With PET-OMat-S (machine-learned potential), we obtain for a neutral Pt vacancy (next to 8 Al and 2 Ir) in IrPt2CuAl8 (space group C222) (36-atom cell, from the pure elements) a formation enthalpy of 2.06 eV.
Calculations on a neutral vacant Al site (VAl) (next to 3 As and 3 P) in GaAl6P3As4 (space group P-1, No. 2) (28-atom supercell, referenced to the pure elements) with MACE-MPA-0 (machine-learned potential) yield a formation enthalpy of 1.67 eV.
With PET-OMat-S+D3(BJ) (machine-learned potential), we obtain for a neutral As interstitial in In7GaAs5Sb3 (space group R3m) (48-atom cell, from the pure elements) a formation enthalpy of 1.93 eV.
Calculations on neutral Cu in an interstitial position (Cu_i) in Rb2As3 (space group Fmmm, No. 69) (Rb-rich environment, 30 atoms per supercell) with MACE-MPA-0 (machine-learned potential) (remark: doubtful) yield a formation enthalpy of 1.03 eV.